First-principles data

Q: What does r2SCAN give for TiV2Mo3B4 in Amm2?
A: The real permittivity ε′ at 633 nm is 4.4 and the imaginary part of the dielectric constant at a wavelength of 633 nm is 28.